First-principles data

## monoclinic WTiRu2O8 (P2/m), +0.75% uniaxial strain along [001]
DFT (PBEsol) results
density of states within about 0.4 eV of the Fermi energy: 0.516 states/eV per atom
E_strained − E_unstrained: 0.223 meV atom⁻¹
σ_uniaxial (tensile > 0): 0.907 GPa